Simulation summary

| formula | symmetry | system | functional | remark | isotropic ⁶⁹Ga hyperfine coupling a [MHz] | axial ⁶⁹Ga hyperfine coupling b (A∥ = a + 2b) [MHz] |
|---|---|---|---|---|---|---|
| wurtzite GaN | P63mc | Fe on Ga's site next to a vacancy of N, charge 0, spin 2, about Cs symmetry, nucleus: Ga with 3 N at 1.94 Å, 3.08 Å from the atom with the most spin | DD-PBE0 on HSE06 geometries | the isotropic part lacks core polarization | 12.1 | 1.12 |
| InGaZnO4 | P2/m, no. 10 | lithium–nitrogen defect pair (Li_Zn–N_O), Ga and Zn ordered in rows, charge -1, spin 1/2, on the O site with 2 Ga and 2 Zn at a mean 2.03 Å, about Cs symmetry, nucleus: Ga with 4 O at 1.88 to 2.09 Å and 1 N at 1.90 Å, 1.9 Å from the atom with the most spin, mean of 2 alike | DD-PBE0 on HSE06 geometries | the isotropic part lacks core polarization | -132 | 1.49 |
| β-Ga2O3 | - | carbon atom occupying an oxygen lattice site (C_O), charge +3, spin 1/2, on the O site with 3 Ga at a mean 1.91 Å, about C1 symmetry, nucleus: Ga with 5 O at 1.88 to 2.04 Å, 2.48 Å from the atom with the most spin | r²SCAN on HSE06 geometries | this charge is never the stable one; the isotropic part lacks core polarization; in a test radical the isotropic part was over 25% off the all-electron value | -30.3 | 7.28 |